First-principles data

Sr₂GeO₄ [P2₁/c] was studied in Boltzmann equation in r2SCAN, where its Wigner coherence term as a fraction of the total lattice thermal conductivity at room temperature (r2SCAN, Boltzmann transport) equals 23.91 %, its lattice thermal conductivity anisotropy ratio κ_max/κ_min at room temperature (BTE, r2SCAN) equals 1.47, its lattice thermal conductivity along the least conductive direction at room temperature (BTE, r2SCAN) equals 1.69 W/m·K, its mean phonon Γ/ω at room temperature (r2SCAN BTE) equals 3.40 % and its average κL at room temperature (BTE, r2SCAN) equals 2.00 W/m·K.
InAlB₂O₆ [R3̄] was studied in Boltzmann equation in r2SCAN, where its Wigner coherence term as a fraction of the total lattice thermal conductivity at room temperature (r2SCAN, Boltzmann transport) equals 1.53 %, its lattice thermal conductivity anisotropy ratio κ_max/κ_min at room temperature (BTE, r2SCAN) equals 1.19, its r2SCAN phonon thermal conductivity κph in the direction of poorest heat conduction at room temperature equals 16.9 W/m·K, its mean phonon Γ/ω at room temperature (r2SCAN BTE) equals 0.80 % and its average κL at room temperature (BTE, r2SCAN) equals 19.08 W/m·K.
Within Boltzmann equation in r2SCAN, Ga₂GeO₅ [I4₁/amd] is found to have a Wigner coherence term as a fraction of the total lattice thermal conductivity at room temperature (r2SCAN, Boltzmann transport) of 16.72 %, a lattice thermal conductivity anisotropy ratio κ_max/κ_min at room temperature (BTE, r2SCAN) of 2.52, a lattice thermal conductivity along the least conductive direction at room temperature (BTE, r2SCAN) of 2.20 W/m·K, a mean phonon Γ/ω at room temperature (r2SCAN BTE) of 4.50 % and an avg. lattice thermal conductivity (LTC) at room temperature with the r2SCAN meta-GGA of 4.42 W/m·K.
PdF2-type MgF₂ was studied in Boltzmann equation in r2SCAN, where its Wigner coherence term as a fraction of the total lattice thermal conductivity at room temperature (r2SCAN, Boltzmann transport) equals 8.52 %, its lattice thermal conductivity anisotropy ratio κ_max/κ_min at room temperature (BTE, r2SCAN) equals 1.00, its lattice thermal conductivity along the least conductive direction at room temperature (BTE, r2SCAN) equals 9.76 W/m·K, its mean phonon Γ/ω at room temperature (r2SCAN BTE) equals 1.67 % and its avg. lattice thermal conductivity (LTC) at room temperature with the r2SCAN meta-GGA equals 9.76 W/m·K. In experiments on MgF2 (P42/mnm), the thermal conductivity is 14.6 W/(m K) (polycrystal, Irtran 1).
Within Boltzmann equation in r2SCAN, KSbB2O6 [Cc] is found to have a Wigner coherence term as a fraction of the total lattice thermal conductivity at room temperature (r2SCAN, Boltzmann transport) of 20.64 %, a lattice thermal conductivity anisotropy ratio κ_max/κ_min at room temperature (BTE, r2SCAN) of 1.72, a lattice thermal conductivity along the least conductive direction at room temperature (BTE, r2SCAN) of 1.51 W/m·K, a mean phonon Γ/ω at room temperature (r2SCAN BTE) of 4.37 % and an avg. lattice thermal conductivity (LTC) at room temperature with the r2SCAN meta-GGA of 1.93 W/m·K.
Within Boltzmann equation in r2SCAN, sulvanite NbCu₃Se₄ [P4̄3m] is found to have a Wigner coherence term as a fraction of the total lattice thermal conductivity at room temperature (r2SCAN, Boltzmann transport) of 1.22 %, a lattice thermal conductivity anisotropy ratio κ_max/κ_min at room temperature (BTE, r2SCAN) of 1.00, a lattice thermal conductivity along the least conductive direction at room temperature (BTE, r2SCAN) of 5.63 W/m·K, a mean fractional phonon linewidth ⟨Γ/ω⟩ at room temperature from r²SCAN of 1.6 % and an avg. lattice thermal conductivity (LTC) at room temperature with the r2SCAN meta-GGA of 5.63 W/m·K.
GaInZn₂O₅ [P6₃/mmc] was studied in Boltzmann equation in r2SCAN, where its Wigner coherence term as a fraction of the total lattice thermal conductivity at room temperature (r2SCAN, Boltzmann transport) equals 1.00 %, its lattice thermal conductivity anisotropy ratio κ_max/κ_min at room temperature (BTE, r2SCAN) equals 1.81, its lattice thermal conductivity along the least conductive direction at room temperature (BTE, r2SCAN) equals 15.11 W/m·K, its mean phonon Γ/ω at room temperature (r2SCAN BTE) equals 1.30 % and its average κL at room temperature (BTE, r2SCAN) equals 23.25 W/m·K.
K2PtO2 [Immm] was studied in Boltzmann equation in r2SCAN, where its Wigner coherence term as a fraction of the total lattice thermal conductivity at room temperature (r2SCAN, Boltzmann transport) equals 1.03 %, its lattice thermal conductivity anisotropy ratio κ_max/κ_min at room temperature (BTE, r2SCAN) equals 8.21, its lattice thermal conductivity along the least conductive direction at room temperature (BTE, r2SCAN) equals 3.86 W/m·K, its mean phonon Γ/ω at room temperature (r2SCAN BTE) equals 1.76 % and its average κL at room temperature (BTE, r2SCAN) equals 13.30 W/m·K.